First-principles data

With LAK on r²SCAN geometries, we obtain for an O atom (bonded to 3 In and 1 Zn; 3.27 Å from the defect) at an O vacancy holding one H (charge -1; as H on metal; the missing O was bonded to 2 In and 1 Ga; nearest metals Ga at 1.8 Å, In at 2.2 Å, In at 2.5 Å, Ga at 3.2 Å and In at 3.5 Å) in InGaZnO4 (amorphous, low density, 5.24 g/cm³) (remark: such values missed their lab check; a learned potential made the glass; metals trap two of the electrons, and in HSE06 such forms are almost never as stable as charge +1; includes a lasting rearrangement of the glass) a C_Q(¹⁷O) of -0.77 MHz.